Computed values

O4TiV (space group P2_12_12_1) by optB88-vdW (remark: doubtful: it includes the strain energy of another functional's geometry) -> formation energy per atom -2.96 eV atom⁻¹
CuAu-ordered CuInS2 (space group P-4m2), Ti substituting for In, 1 in 8 by DFT-LDA (remark: doubtful: it includes the strain energy of another functional's geometry) -> ΔE_sub -0.99 eV
HfZrAg (space group P4/mmm) by r2SCAN+SOC -> formation energy per atom -0.11 eV atom⁻¹
NbPt2 (space group Immm), (110) surface, t_film = 9.1 Å by r²SCAN -> DOS near EF (about ±0.2 eV) 0.573 states/eV per atom
A15 Fe, neutral single vacancy (Va_Fe) (12-fold site), supercell size: 32 atoms by r2SCAN+rVV10 -> DOS near EF (about ±0.4 eV) 0.637 states/eV per atom, spin polarisation near the Fermi level -60.78 %, net magnetic moment of the simulation cell (spin only) 84.61 Bohr magnetons, largest on-site spin moment 2.882 Bohr magnetons
ScTi3 (space group P63/mmc), neutral Ti interstitial, 24-atom cell by r²SCAN -> max. displacement of host atoms 0.478 angstrom
Cr3Hf5N4Zn4 (space group Cm) by r²SCAN (remark: doubtful: the cells may differ in a second way, such as a distortion that only some of them made, so their differences needn't come from the stated change) -> ρ 10.12 g/cm3, nearest-neighbor distance averaged over all atoms 2.257 angstrom, a-axis length 26.78 angstrom, unit-cell parameter b 3.123 angstrom, cell parameter along the c axis 5.374 angstrom, conventional-cell β 94.09 °
Ba3Tb2O5Cl2 (space group I4/mmm), Lu substituting for Tb, 1 in 4 by GGA-PBEsol -> net magnetic moment of the simulation cell (spin only) 18 Bohr magnetons
Nb8Sc (space group I4/mmm) by HSE -> average volume per atom 18.5 Å^3/atom
C4Si2Ti5W (space group P3m1), germanium-on-silicon substitution (Ge_Si) (next to 6 Ti), on 1 of 8 sublattice sites by r²SCAN -> ΔE_sub -0.11 eV
In2S2Se3 (space group Cm) by r2SCAN+D4 -> theoretical band gap 1.06 eV
Cd2PbSe3 (space group C2/c), neutral interstitial fluorine atom (F_i), 36-atom cell, chemical potentials of the pure elements by SevenNet-0+D3(BJ) (machine-learned potential) -> formation enthalpy -1.99 eV